Al2SbAs (space group P-4m2), Si on As's site, an ordered alloy | r2SCAN+rVV10 with HSE06 band edges (remark: this method missed its lab check) | maximum stable charge state, q_max 0.00 e | lowest value of q among the stable charge states -1 e
amorphous In-Ga-O with In:Ga = 1:1, O atom (bonded to 2 In and 1 Ga; 2.78 Å from the defect) at an O vacancy (charge 0; the missing O was bonded to 3 In and 1 Ga; nearest metals Ga at 1.5 Å, In at 2.0 Å, In at 2.4 Å, In at 2.5 Å and Ga at 3.5 Å) | r2SCAN (remark: not checked against measurements; a learned potential made the glass; with the core hole its sign may differ) | initial-state O 1s core-level binding energy shift relative to the O average in the defect-free film -0.39 eV | O 1s binding energy shift in the initial-state approximation, relative to the same atom without the defect -0.05 eV
zircon-type hafnium(IV) silicate, vacancy–titanium complex (VO–TiHf), charge -1, spin 1/2, about Cs symmetry, nucleus: O with 1 Si at 1.68 Å and 2 Hf at 2.13 to 2.21 Å, 4.47 Å from the atom with the most spin | r2SCAN on HSE06 geometries (remark: in a test radical the isotropic part was over 25% off the all-electron value) | isotropic hyperfine parameter a for ¹⁷O 3.29 MHz | electron–nuclear dipolar coupling constant T for ¹⁷O (A∥ = A_iso + 2T) 0.51 MHz
amorphous In-Ga-Zn oxide (In:Ga:Zn = 2:1:2), Zn atom (bonded to 4 O; 3.93 Å from the defect) at an O vacancy (charge 0; the missing O was bonded to 2 In and 2 Ga; nearest metals In at 1.9 Å, Ga at 2.1 Å, Ga at 2.2 Å, In at 2.4 Å and Zn at 2.9 Å) | r2SCAN (remark: such values missed their lab check; a learned potential made the glass; it may ionize in a larger cell; the sign means little, as η is near 1) | ⁶⁷Zn quadrupole coupling C_Q (eQV_zz/h) 21.9 MHz | electric field gradient asymmetry parameter 0.91
monoclinic zirconium(IV) oxide, interstitial manganese (Mn_i) diffusion, path: the lowest for long-range travel along one line, charge +2 | PBEsol (remark: a change of spin could lower the barrier; not checked against measurements) | migration barrier Em 3.08 eV
hexagonal lanthanum sesquioxide, bismuth-for-lanthanum substitution (BiLa), charge +2, on the O site with 4 La at 2.37 to 2.45 Å, atom: Bi with 6 O at 2.12 to 2.21 Å, part of the defect | r2SCAN | ground-state Bader charge of Bi 2.43 e
4H-carborundum, scandium–chlorine complex (ScSi–ClC), 4H polytype, charge -1, spin 1/2, on the hexagonal site of C and the quasi-cubic site of Si, about C1 symmetry, nucleus: C with 4 Si at 1.86 to 1.90 Å, 4.37 Å from the atom with the most spin | HSE06 | smallest-magnitude principal value of the ¹³C hyperfine tensor 28.2 MHz | A(¹³C) principal value (second largest in magnitude) 28.5 MHz | largest-magnitude principal component of the carbon-13 HFC tensor 31.1 MHz | core spin-polarisation contribution to the ¹³C Fermi contact term -0.04 MHz
Ta-doped α-Ga2O3 (space group R-3c), 1.56% Ta on the Ga sublattice, 6.5×10²⁰ cm⁻³, periodic charge-neutral dopants, lattice of the undoped crystal from r2SCAN, site point group 1, no spin-orbit coupling | LAK on r2SCAN geometries (remark: the same calculation in HSE06 missed its lab check; another form is close in energy, and other methods may prefer it) | computed band gap change of the undoped host at the same electron concentration in a jellium background -0.007 eV | electron optical effective mass (undoped host, same electron concentration, jellium background) 0.376 mₑ | bare free-carrier plasmon energy of the impurity-free host with the same number of added electrons in jellium 1.54 eV
the reaction Al(N(CH3)2)(Cp)* → Al(N(CH3)2)* + (Cp)* on Al-terminated NiAl(100) | harmonic transition-state theory on optB88-vdW//rev-vdW-DF2 (remark: the same calculation in rev-vdW-DF2 missed its lab check on barriers; the saddle is mainly another motion than the bond's breaking) | lg(k_rev/s⁻¹) at 300 °C, site-normalised, unit coverages 1.0
all-amorphous Al2O3-on-InGaZnO4 stack, O atom (bonded to 3 Al at 1.77 to 1.88 Å; 4.1 Å from the defect's centre; 3.7 Å into the amorphous Al2O3 from the interface) at an O vacancy with added 2 F (charge 0; 2.4 Å into the amorphous Al2O3 from the interface) in a stack | PBEsol ΔSCF on HSE06 geometries (remark: atoms' shifts narrowly missed their lab check; one small model of the interface) | core-level shift (CLS) of O 1s from its mean binding energy inside the pristine (defect-free) amorphous Al2O3 0.50 eV | initial-state (IS) core-level shift ΔEIS of O 1s, with the mean binding energy inside the defect-free amorphous Al2O3 taken as zero 0.46 eV | core-hole relaxation contribution to the O 1s chemical shift vs. the defect-free a-Al2O3 interior average 0.04 eV
CHCC* on Hf/N-terminated HfN(100) | rev-vdW-DF2 | shortest C–Hf bond length between adsorbate and surface 2.22 angstrom | maximum C-C bond length within the adsorbate 1.37 angstrom | intramolecular C–H bond length of the adsorbed species 1.10 angstrom
argutite (germanium(IV) oxide), technetium-for-germanium substitution (TcGe), charge +2, spin 1/2, about D2h symmetry | r2SCAN on HSE06 geometries | total spin population on the Ge atoms 0.06 electrons | total spin population on the O atoms 0.12 electrons | total spin population on the Tc atoms 0.82 electrons
vanadium aluminium carbide (space group P63/mmc, hexagonal), sodium-for-aluminum substitution (Na_Al) | r2SCAN (remark: not checked against measurements) | solution energy of Na relative to bulk Na and bulk Al 3.16 eV
alpha-quartz SiO2 (space group P3221), S on O's site next to a vacancy of O, charge -1, spin 1/2, about C1 symmetry, nucleus: O with 2 Si at 1.60 to 1.62 Å, 3.17 Å from the atom with the most spin | DD-PBE0 on HSE06 geometries (remark: a lower, rearranged state exists) | isotropic hyperfine parameter a for ¹⁷O -19.5 MHz | electron–nuclear dipolar coupling constant T for ¹⁷O (A∥ = A_iso + 2T) -1.58 MHz | ¹⁷O quadrupolar coupling constant CQ -5.67 MHz | N↑ − N↓ in the atom's Voronoi cell 0.033 electrons
C substituting for O, with H added, near the a-HfO2/a-In2O3 interface, a-In2O3 side of interface 1, d = 6.4 Å | TASK (remark: one site in one model; one charge is only metastable; includes a wider rearrangement of the stack; an unsure charge correction; the same calculation in HSE06 missed its lab check) | Fermi level above the amorphous In2O3 VBM at which charge states +7 and +5 have equal formation energy 2.91 eV | Fermi level above the amorphous In2O3 VBM at which charge states +5 and +4 have equal formation energy 5.11 eV
bare (111)-oriented aluminum surface, Cl atom (bonded to Ta, and to Al of the surface; Cl-Ta 2.50 Å, Cl-surface Al 2.32 Å; one of 2 alike) of intact adsorbed TaCl5, adsorbed at a surface density of 0.91 × 10¹⁴ per cm² | PBEsol ΔSCF on r2SCAN+rVV10 geometries (remark: not checked against measurements) | ΔEB(Cl 2p3/2) + Φ(adsorbate-free surface), relative to the average over 5 Cl bonded to Ta in gaseous TaCl5 -2.75 eV